formula; case; theory; absorption energy (H taken from gaseous ½ H2, negative if exothermic) [eV]
hydrogen interstitial in the subsurface region of Ru(10-10); 1.4 H/nm², most stable site at a depth of 2.15–4.3 Å; RPBE on rescaled rev-vdW-DF2 geometries; 0.47